DFT results

## InPt$_2$Ca$_2$ in C2/c
MS-PBEl results
DOS near E$_F$ (about ±0.4 eV): 0.369 states/eV per atom

## V$_2$Se$_3$ in C2/m
rVV10 results
DOS near E$_F$ (about ±0.2 eV): 0.471 states/eV per atom

## ThCs$_2$I$_6$, film with its surfaces parallel to the (111) planes, around 14 Å in thickness, indices relative to the ordered structure's axes
DFT-PBEsol results
cell length a: 8.409 Å
mean nearest-neighbour distance: 3.260 Å
vertical distance between the top and bottom atoms: 10.36 Å

## Sr2AlNbO6 in Fm-3m, In substituting for Nb, 1 in 4
DFT-PBEsol results
remark: doubtful
ΔE$_{sub}$: 8.79 eV